Computed values

compound & symmetry & system & method & result \\
\hline
Mg2Cd4SeTe5 & P3m1 & - & PET-OMat-S (machine-learned potential) & formation energy -0.63 eV per atom \\
KNa2P & Pmmn & -0.75% biaxial strain in the (001) plane & PET-OMAD-S (machine-learned potential) & average volume per atom 27.5 Å3/atom \\